Computed values

formula; space group; case; theory; remark; O 1s XPS binding energy shift from the pristine host (initial-state approximation, one atom 3.0 Å away from the defect center) [eV]; O 1s XPS binding energy shift from the pristine host (initial-state approximation, one atom 3.1 Å away from the defect center) [eV]; O 1s XPS binding energy shift from the pristine host (initial-state approximation, one atom 3.2 Å away from the defect center) [eV]; O 1s XPS binding energy shift from the pristine host (initial-state approximation, one atom 3.6 Å away from the defect center) [eV]; O 1s binding energy shift from the defect-free crystal in the initial-state approximation, for one atom 4.0 Å from the defect centre (lower value of 2 site types at this distance) [eV]; initial-state O 1s core-level binding energy shift relative to the pristine crystal for an atom 4.0 Å from the defect center (higher value of 2 inequivalent site types at that distance) [eV]
HfZrO4; Pc; tantalum replacing hafnium next to a zirconium vacancy defect (TaHf–VZr), -3 charge state, polar o-phase, Hf and Zr ordered on alternate (001) planes; DFT (r2SCAN); such values missed their lab check; -0.98; -0.94; -0.10; -0.10; -0.93; -0.24